* GeSi2As3 [C2/m, No. 12]: r²SCAN+D4 cell volume per atom 23.3 Å³/atom